Calculations on Cu2Ni3Co2 [R3m] (biaxial ε_∥ = -3%, (0001) plane) with PW91 yield a net magnetic moment μ of 0.70 Bohr magnetons per atom.

Calculations on Pd3CoB2 [Fmm2] with DFT (PBE) yield a DOS within ~0.2 eV of E_F of 0.629 states/eV per atom, a spin polarization ratio near the Fermi energy of -32.74 % and a maximum local spin moment of 1.297 μ_B.

Calculations on Zr2NbN3 [P-3m1] with DFT (PBEsol) yield a DOS within ~0.2 eV of E_F of 0.375 states/eV per atom, an unscreened plasma energy averaged over polarisation directions of 8.010 eV, an in-plane Drude plasma frequency of 8.165 eV, an intraband plasma frequency ω_p (E ∥ c) of 7.691 eV, a (ρλ)_avg over directions of 7.025 10⁻¹⁶ Ω m² and an in-plane ρ_0 × λ (⊥ c) of 6.590 10⁻¹⁶ Ω m².

With PET-MAD-S 1.6 (machine-learned potential), we obtain for TiVSi2 [R-3m] (remark: without LO-TO splitting) a highest optical phonon frequency at Γ of 424 cm⁻¹.

With DFT (r2SCAN), we obtain for Al2ScN3 [P3m1] a m_e* of 0.87 m_e.

Calculations on Mn2SrBaO6 [P-6m2] (treated as non-magnetic) with MS2 (remark: doubtful: it includes the strain energy of another functional's geometry) yield an energy difference ΔE with respect to the ferromagnetically initialised state of 1357 meV per Mn atom.

With PBE0, we obtain for MoWS2Se2 [P3m1] (biaxial ε_∥ = +1.5%, (0001) plane) (remark: doubtful: it includes the strain energy of another functional's geometry) a total energy per atom referenced to zero strain of 7.204 meV/atom.

With SCAN, we obtain for Ni3Au3Fe2 [P-4m2] (remark: doubtful: it includes the strain energy of another functional's geometry) a ΔH_f of 0.00 eV per atom.